Simulation summary

In in place of one Ti atom 3.1 Å below the Si/Ti-terminated TiSi(210) surface, axes b < c < a by rev-vdW-DF2 -> In height above the topmost atoms of the clean surface -2.65 Å, distance of In from the ideal lattice position 0.50 Å, d_min(In–Si) 2.67 Å, d_min(In–Ti) 2.80 Å, QTAIM charge of In 0.20 e, maximum relaxation distance of any host atom 0.61 Å
substitutional In at the Zr site 4.3 Å below the Si-terminated ZrSi2(021) surface, axes c < a < b by rev-vdW-DF2 -> In height above the topmost atoms of the clean surface -4.28 Å, distance of In from the ideal lattice position 0.33 Å, d_min(In–Si) 2.71 Å, QTAIM charge of In 0.51 e, maximum relaxation distance of any host atom 0.23 Å